Simulation summary

strontium bismuth aluminum oxide SrBi₂Al₂O₇ (space group R32), Ge_Al, 1 of 8 replaced by SevenNet-l3i5 (machine-learned potential) => energy of substitution 3.26 eV
ordered GaAs₀.₇₅Sb₀.₂₅ (space group Cm), Bi_Sb (site 2 of 2), 1 of 6 replaced by LDA (remark: doubtful: it includes the strain energy of another functional's geometry) => energy of substitution 0.50 eV
calcium silver nitride Ca₆Ag₁₆N (space group Im3̄m), Zr_Ca, 1 of 12 replaced by PET-OMat-S (machine-learned potential) => energy of substitution 0.89 eV
perovskite cadmium metastannate, Tl_Cd, 1 of 8 replaced by PBEsol => energy of substitution 1.49 eV